Computed values

| crystal | case | theory | remark | result |
|---|---|---|---|---|
| amorphous InGaZnO4 quenched at 270 K/ps | O atom (bonded to 1 In and 2 Ga; 3.47 Å from the defect) at interstitial H (charge -1; as H on metal; nearest metals In at 1.8 Å, Zn at 2.0 Å, Zn at 2.5 Å, Ga at 3.2 Å and Zn at 3.2 Å) | r2SCAN | such values missed their lab check; a learned potential made the glass; usually not the lowest form at this charge; includes a lasting rearrangement of the glass; the sign means little, as η is near 1 | quadrupole coupling C_Q of ¹⁷O -4.39 MHz; field-gradient asymmetry η 0.98 |
| amorphous In-Ga-Zn oxide (In:Ga:Zn = 1:3:2) | O atom (bonded to 3 Ga at 1.84 to 2.08 Å), defect-free, quenched sample 7 | r2SCAN | such values missed their lab check; a learned potential made the glass | quadrupole coupling C_Q of ¹⁷O 5.10 MHz; field-gradient asymmetry η 0.39 |
| amorphous InZnO_x (In/Zn = 1/1) | O atom (bonded to 2 In and 2 Zn at 2.03 to 2.22 Å), quenched structure 4, no defects | HSE06 on r²SCAN geometries | such values missed their lab check; a learned potential made the glass | quadrupole coupling C_Q of ¹⁷O 2.00 MHz |
| non-crystalline In–Ga–Zn oxide with [In]:[Ga]:[Zn] = 2:2:1 | O atom (bonded to 2 In and 1 Ga; 3.94 Å from the defect) at interstitial H (charge +1; as a hydroxyl; nearest metals Zn at 2.3 Å, In at 2.5 Å, Zn at 2.6 Å, In at 2.6 Å and In at 2.8 Å) | r2SCAN | such values missed their lab check; a learned potential made the glass | quadrupole coupling C_Q of ¹⁷O 4.82 MHz; field-gradient asymmetry η 0.39 |
| amorphous InGaO_x (In/Ga = 1/1) | O atom (bonded to 1 In and 2 Ga; 3.62 Å from the defect) at interstitial H (charge -1; as a hydroxyl; nearest metals In at 2.6 Å, In at 2.7 Å, Ga at 2.8 Å, In at 2.8 Å and In at 3.0 Å) | LAK on r²SCAN geometries | such values missed their lab check; a learned potential made the glass; the structure isn't a minimum in HSE06; metals trap two of the electrons, and in HSE06 such forms are almost never as stable as charge +1; includes a lasting rearrangement of the glass | quadrupole coupling C_Q of ¹⁷O 4.88 MHz |
| non-crystalline In–Ga–Zn oxide with [In]:[Ga]:[Zn] = 1:2:1 | O atom (bonded to 2 Ga and 1 Zn; 3.57 Å from the defect) at interstitial H (charge -1; as a hydroxyl; nearest metals Ga at 2.3 Å, In at 2.5 Å, Ga at 2.6 Å, In at 2.8 Å and Ga at 2.9 Å) | LAK on r²SCAN geometries | such values missed their lab check; a learned potential made the glass; it may ionize in a larger cell; metals trap two of the electrons, and in HSE06 such forms are almost never as stable as charge +1; includes a lasting rearrangement of the glass | quadrupole coupling C_Q of ¹⁷O 4.94 MHz |
| non-crystalline In–Ga–Zn oxide with [In]:[Ga]:[Zn] = 3:1:1 | O atom (bonded to 4 In; 2.57 Å from the defect) at an O vacancy (charge +2; the missing O was bonded to 4 In; nearest metals In at 2.3 Å, In at 2.4 Å, In at 2.5 Å, In at 2.6 Å and In at 3.6 Å) | LAK on r²SCAN geometries | such values missed their lab check; a learned potential made the glass | quadrupole coupling C_Q of ¹⁷O -2.17 MHz |
| amorphous InGaO_x (In/Ga = 1/2) | O atom (of a hydroxyl; neighbours Ga at 1.95 Å (which has 5 O), In at 2.29 Å (5 O); H at 0.972 Å; 0.97 Å from the defect) at interstitial H (charge -1; as a hydroxyl; nearest metals Ga at 2.4 Å, In at 2.5 Å, In at 2.8 Å, Ga at 2.9 Å and Ga at 3.0 Å) | HSE06 on r²SCAN geometries | such values missed their lab check; a learned potential made the glass; it may ionize in a larger cell; metals trap two of the electrons, and in HSE06 such forms are almost never as stable as charge +1 | quadrupole coupling C_Q of ¹⁷O -5.67 MHz; field-gradient asymmetry η 0.49 |
| non-crystalline In–Ga–Zn oxide with [In]:[Ga]:[Zn] = 2:1:1 | O atom (neighbours Ga at 1.88 Å (which has 3 O), Ga at 2.03 Å (5 O), Zn at 2.18 Å (3 O), In at 2.23 Å (5 O); 2.46 Å from the defect) at an O vacancy holding one H (charge -1; as H on metal; the missing O was bonded to 2 Ga and 1 Zn; nearest metals Ga at 1.7 Å, Ga at 1.9 Å, Zn at 2.4 Å, Ga at 2.6 Å and Ga at 3.7 Å) | r2SCAN | such values missed their lab check; a learned potential made the glass; the structure isn't a minimum in HSE06; metals trap two of the electrons, and in HSE06 such forms are almost never as stable as charge +1 | quadrupole coupling C_Q of ¹⁷O -2.79 MHz; field-gradient asymmetry η 0.88 |
| non-crystalline In–Ga–Zn oxide with [In]:[Ga]:[Zn] = 5:1:3 | O atom (bonded to 3 In at 2.02 to 2.10 Å), quenched structure 2, no defects | r2SCAN | such values missed their lab check; a learned potential made the glass | quadrupole coupling C_Q of ¹⁷O 5.13 MHz; field-gradient asymmetry η 0.53 |
| non-crystalline In–Ga–Zn oxide with [In]:[Ga]:[Zn] = 2:3:1 | O atom (bonded to 3 Ga; 3.73 Å from the defect) at an O vacancy (charge +2; the missing O was bonded to 1 In and 2 Ga; nearest metals Ga at 2.2 Å, In at 2.3 Å, Ga at 2.4 Å, Ga at 3.4 Å and Zn at 3.5 Å) | HSE06 on r²SCAN geometries | such values missed their lab check; a learned potential made the glass | quadrupole coupling C_Q of ¹⁷O 5.10 MHz |
| non-crystalline In–Ga–Zn oxide with [In]:[Ga]:[Zn] = 10:1:1 | O atom (bonded to 2 In and 1 Ga at 1.84 to 2.08 Å), quenched structure 4, no defects | LAK on r²SCAN geometries | such values missed their lab check; a learned potential made the glass | quadrupole coupling C_Q of ¹⁷O 5.40 MHz |
| amorphous InZnO_x (In/Zn = 1/3) | O atom (bonded to 2 In and 2 Zn; 3.02 Å from the defect) at an O vacancy (charge 0; the missing O was bonded to 2 In and 2 Zn; nearest metals In at 1.7 Å, Zn at 2.3 Å, In at 2.5 Å, Zn at 2.6 Å and Zn at 3.1 Å) | r2SCAN | such values missed their lab check; a learned potential made the glass; it may ionize in a larger cell; includes a lasting rearrangement of the glass | quadrupole coupling C_Q of ¹⁷O 1.80 MHz; field-gradient asymmetry η 0.57 |
| amorphous In-Ga-Zn oxide (In:Ga:Zn = 1:3:6) | O atom (bonded to 1 In, 1 Ga and 1 Zn; 2.86 Å from the defect) at an O vacancy holding one H (charge -1; as H on metal; the missing O was bonded to 1 Ga and 3 Zn; nearest metals Ga at 1.7 Å, Zn at 2.0 Å, Zn at 2.7 Å, Zn at 3.1 Å and Zn at 3.2 Å) | r2SCAN | such values missed their lab check; a learned potential made the glass; it may ionize in a larger cell; metals trap two of the electrons, and in HSE06 such forms are almost never as stable as charge +1 | quadrupole coupling C_Q of ¹⁷O 5.44 MHz; field-gradient asymmetry η 0.53 |
| non-crystalline In–Ga–Zn oxide with [In]:[Ga]:[Zn] = 3:1:2 | O atom (bonded to 3 In and 1 Zn; 3.46 Å from the defect) at an O vacancy holding one H (charge +1; as H on metal; the missing O was bonded to 1 In, 1 Ga and 2 Zn; nearest metals Zn at 2.0 Å, Zn at 2.0 Å, In at 2.5 Å, Ga at 2.9 Å and Ga at 3.2 Å) | HSE06 on r²SCAN geometries | such values missed their lab check; a learned potential made the glass | quadrupole coupling C_Q of ¹⁷O -2.47 MHz |
| non-crystalline In–Ga–Zn oxide with [In]:[Ga]:[Zn] = 2:1:3 | O atom (bonded to 2 In, 1 Ga and 1 Zn; 3.87 Å from the defect) at interstitial H (charge -1; as a hydroxyl; nearest metals Zn at 2.4 Å, Zn at 2.5 Å, In at 2.6 Å, In at 2.6 Å and In at 2.7 Å) | HSE06 on r²SCAN geometries | such values missed their lab check; a learned potential made the glass; metals trap two of the electrons, and in HSE06 such forms are almost never as stable as charge +1; includes a lasting rearrangement of the glass | quadrupole coupling C_Q of ¹⁷O -1.32 MHz |